DFT results

1. ordered K0.5Na0.5LiTe in No. 51: GGA-PBE calculated band gap 2.02 eV